Computed values

Task: estimate the PBEsol result for the band of the Si-O stretch of OH bonded to Hf and Si (one mode per cell) at the reacting site before the step O-HfI3* + H2O → O-HfI2(OH)* + HI (earlier: HfI4 binds at O-H and loses I as HI) on hydroxylated (101) face of α-cristobalite SiO2 with 4.9 OH nm⁻² present as single silanols (in-plane cell area of 1.6 nm²) (remark: such values missed their lab check in r2SCAN+rVV10; less sure, as it couples to atoms that were held).
Answer: ν̃_harm 796 cm^-1